Simulation summary

With DFT (PBEsol), we obtain for the (101) facet of Ru₅Sc₄Zr (space group P4/mmm, no. 123) (12.5 Å thick) a D(E) averaged from about 0.2 eV below to about 0.2 eV above E_F of 0.887 states/eV per atom.
Calculations on the (110) facet of O₇Sc₂Zr₂ (space group C2/m, no. 12) (10.6 Å thick) with HSE06 hybrid DFT yield an average nearest-neighbor distance ⟨d_NN⟩ of 1.989 Å, a separation of the film's two opposite outermost atomic planes of 9.760 Å and a shortest nearest-neighbor distance of 1.951 Å.